Compound; System; Functional; Remark; Heaped or upright minus flat-lying energy difference [eV]
Nb_2/θ-TaN(0001):NH (1 ML, on the next N sites); prior to any reaction with the substrate; DFT-PBEsol; "the same calculation in r2SCAN+rVV10 missed its lab check; rests on an intact structure that is metastable against reacting with the surface; an idealized termination"; 2.59
Fe_2 on clean RuO2(110); prior to any reaction with the substrate; r²SCAN+rVV10; "this method missed its lab check; the slab's magnetism may be an artefact"; 2.59
cluster of 6 Zn atoms on Mo(110); prior to any reaction with the substrate; r²SCAN+rVV10; this method missed its lab check; 1.01
a 6-atom Al cluster on monolayer MoTe2; unreacted with the surface; r²SCAN+rVV10; this method missed its lab check; -0.79
Mg_5 on clean TiC(100); prior to any reaction with the substrate; DFT-PBEsol; "the same calculation in r2SCAN+rVV10 missed its lab check; a larger cell may hold a lower, longer shape"; 0.24
Nb_3 cluster adsorbed on a freestanding MoS2 monolayer with a top-side S vacancy concentration of 1/16; prior to any reaction with the substrate; r²SCAN+rVV10; "this method missed its lab check; rests on an intact structure that is metastable against reacting with the surface; the flat form isn't level"; 0.61
Al_5/CoSi2(111) (bare, Si-Co-Si-terminated); prior to any reaction with the substrate; RPBE; "the same calculation in r2SCAN+rVV10 missed its lab check; the flat form isn't level"; 0.95
Sb 5-atom cluster supported on TiN(111) with a complete O layer occupying the next layer of N sites; prior to any reaction with the substrate; r²SCAN+rVV10; "this method missed its lab check; an idealized termination; the flat form isn't level"; -1.67